Si3GeSn2 in I-4m2, +2.25% shear strain between [001] and [110] by HSE06@PBE → theoretical lowest direct bandgap 0.720 eV
Lu1 O3 Sc1 in R3m, uniaxial [0001] strain of +1.5% by PW91 → theoretical lowest direct bandgap 3.320 eV